Simulation summary

formula; space group; system; method; remark; result
tetragonal LaMnAg2; P4/mmm, no. 123; -; DFT-PBEsol; -; volume 20 Å³/atom
Ba3NAs; Pm-3m; +1% uniaxial strain along [111], other dimensions held; DFT-r2SCAN; -; "energy relative to the unstrained cell 0.590 meV/atom; uniaxial stress, positive in tension 0.747 GPa"
orthorhombic ordered Hf0.25Ti0.75N; Cmmm, no. 65; ε_biax = +3% in the (100) plane; PET-OMat-S (machine-learned potential); -; volume 11 Å³/atom
Al2PAs; P3m1; +2% uniaxial strain along [0001]; GFN1-xTB (tight binding); -; "energy relative to the unstrained cell 2.916 meV/atom; uniaxial stress, positive in tension 2.161 GPa"
tetragonal Pb2HfSnO6; I4mm, no. 107; -; DFT-PBEsol; without LO-TO splitting; highest zone-center phonon frequency 801 cm-1
tetragonal ordered KCl0.5I0.5; P4/mmm, no. 123; -; MACE-MPA-0 (machine-learned potential); -; formation energy -1.8 eV/atom
Sr2BiNbO6; Pmm2; on the lattice of Ba2BiNbO6; DFT-PBE; -; calculated smallest direct gap 2.081 eV
orthorhombic ordered Ge0.5Si0.5O2; Pmn2_1, no. 31; -; DFT (LDA); -; hole mass (harmonic mean over directions) 1.268 m_e
rhombohedral Nb5Al2C3; R-3m, no. 166; -; PET-OMAD-S (machine-learned potential); -; volume 14 Å³/atom
rutile ZnF2; -; ε_biax = +1.6% in the (001) plane; DFT (LDA); doubtful; hole mass (harmonic mean over directions) 1.642 m_e
monoclinic Zn2GeSiN4; Pc, no. 7; ε_biax = +3% in the (010) plane; DFT-PBEsol; -; "hole mass (harmonic mean over directions) 0.643 m_e; mean in-plane stress, positive in tension 11.02 GPa"
tetragonal ordered CdS0.5Se0.5; P-4m2, no. 115; -; PBE+rVV10L; -; mean electron effective mass 0.08 m_e